Q: What does r²SCAN+rVV10 give for PbLuO2F (No. 62)?
A: The volume is 16 Å³/atom.

Q: What does HSEsol give for elpasolite Cs2NaBiF6?
A: The calculated least direct gap is 6.59 eV, the density is 5.37 g/cm³ and the energy above competing phases is -12 meV/atom.

Q: What does r²SCAN+U give for FeClF2 (No. 9)?
A: The formation energy is -2.0 eV/atom.

Q: What does HSEsol give for LiSiP (No. 44)?
A: The volume is 17 Å³/atom.

Task: estimate the PBE result for Cs2LiGdBr6 (No. 225).
Answer: formation energy -1.8 eV/atom

Task: estimate the r2SCAN result for Al3BP4O16 (No. 82).
Answer: electronic permittivity by r2SCAN 2.21

Q: What does r²SCAN+rVV10 give for Bi2CuO2I3 (No. 129)?
A: The magnetic moment is 0.0 μB/atom.

Task: estimate the r²SCAN+U result for NaMnCl3 (No. 182).
Answer: magnetic moment 0.0 μB/atom

Task: estimate the r2SCAN result for LiVPd2 (I4/mmm).
Answer: formation energy -0.3 eV/atom

Task: estimate the r2SCAN result for ordered Cs0.5Li0.5NbO3 (No. 147).
Answer: magnetic moment 0.0 μB/atom

Q: What does r2SCAN give for BaFeAsH (P4/nmm)?
A: The volume is 21 Å³/atom.

Q: What does r2SCAN give for Li3TaS4 (No. 13)?
A: The magnetic moment is 0.0 μB/atom.